Computed values

Task: estimate the PBE0-D3(BJ) result for the gas-phase reaction LuI3 → LuI2 + I.
Answer: Lu-I bond length to the leaving ligand in the reactant 2.752 angstrom, total WMBO to the leaving ligand 1.09, relaxed bond stiffness (inverse compliance) of the bond being cleaved 146 N/m, q_Bader(leaving ligand) in the reactant -0.65 e and D_e to unrelaxed fragments 396 kJ/mol